Calculated properties

KBa2Zn2N3 (I4/mmm)
functional: r2SCAN
ΔEf: -0.4 eV/atom

Tl2Hg3S4 (P1)
functional: an optimally tuned hybrid (PBE-based, with a spin-orbit correction)
theoretical lowest direct band gap minus fundamental band gap from the optimally tuned hybrid: 0.36 eV

KFe3VO7 (P3)
functional: r2SCAN
net magnetization: 0.3 μ_B/atom

Tl3Ge2F11 (I4/mmm)
functional: r2SCAN
energy relative to competing phases: 2 meV per atom